DFT results

compound  system  functional  remark  result
elementary step cyclo[C(C(CH₂)(CH₃))CHCHC(CH₃)CHCH]* + O* -> cyclo[C(C(CH)(CH₃))CHCHC(CH₃)CHCH]* + OH* on the Ru(0001) surface  -  harmonic transition-state theory on optB88-vdW//rev-vdW-DF2  the same calculation in rev-vdW-DF2 missed its lab check on barriers  log10 of the forward rate constant in s⁻¹ (200 °C, per site at unit coverages) -2.8; log10 of the forward rate constant in s⁻¹ (300 °C, per site at unit coverages) 0.0; log10 of the forward rate constant in s⁻¹ (400 °C, per site at unit coverages) 2.0; log10 of the backward rate constant in s⁻¹ (300 °C, per site at unit coverages) 4.0
splitting of surface-bound N₂H₄ into surface-bound NH₂NH and H on the molybdenum (110) surface already carrying 1.7 cyclopentadienyl ligands per square nanometer  periodic surface cell of 1.75 square nanometres  harmonic transition-state theory on rev-vdW-DF2  this method missed its lab check on clean surfaces' barriers  log10 of the forward rate constant in s⁻¹ (200 °C) 9.5; log10 of the forward rate constant in s⁻¹ (300 °C) 10.1; log10 of the forward rate constant in s⁻¹ (400 °C) 10.5; log10 of the backward rate constant in s⁻¹ (300 °C, per site at unit coverages) -1.9